Calculated properties

Calculations on the (0001) surface of Tb2O3 [P-3m1] (5.8 Å film) with HSE yield a maximum site-projected spin moment of 5.888 Bohr magnetons.
Calculations on Ta2VO6 [P42/mnm] with WC (remark: not the ground state) yield a maximum site-projected spin moment of 2.349 Bohr magnetons.